| compound | symmetry | system | functional | result | expt. |
|---|---|---|---|---|---|
| PbGeO₃ (lead metagermanate) | #14 | - | r2SCAN+rVV10 | theoretical density 6.84 g/cc; E_coh 4.78 eV/atom | PbGeO3 (phase not stated): density 6.54 g/cm³ (single crystal) |
| Cs2CaHf11N16 | P-3m1 | no spin | r2SCAN | theoretical density 8.84 g/cc; E_coh 6.72 eV/atom | - |
| Li₃TaO₄ (lithium orthotantalate) | #13 | - | r2SCAN | theoretical density 5.92 g/cc; formation energy with respect to competing phases -25 meV per atom; E_coh 5.70 eV/atom | - |
| ordered Ga₀.₅Al₀.₅ | #156 | - | r2SCAN+rVV10 | theoretical density 4.84 g/cc; formation energy with respect to competing phases 89 meV per atom; E_coh 3.30 eV/atom; D(EF) 0.38 per eV per atom | - |
| ErO₆Pb₃Rh | #167 | - | r2SCAN | theoretical density 10.11 g/cc | - |
| AgS₆TaTi₂ | #156 | - | r2SCAN+rVV10 | theoretical density 5.04 g/cc; formation energy with respect to competing phases 22 meV per atom; E_coh 5.24 eV/atom; D(EF) 0.30 per eV per atom | - |
| O₆PbSi₂ | #162 | - | r2SCAN | theoretical density 6.83 g/cc; formation energy with respect to competing phases 66 meV per atom; E_coh 5.51 eV/atom | - |
| CsIn₃Lu₂ | #139 | no spin | PBE | theoretical density 6.04 g/cc; E_coh 2.87 eV/atom; D(EF) 1.00 per eV per atom | - |